Calculated properties

With r²SCAN, we obtain for tetragonal intermetallic CoRh<sub>6</sub>Ir (#123) a C<sub>11</sub> of 506 GPa, a C<sub>12</sub> of 115 GPa, a C<sub>13</sub> of 199 GPa, a C<sub>33</sub> of 439 GPa, a C<sub>44</sub> of 198 GPa and a C<sub>66</sub> of 112 GPa.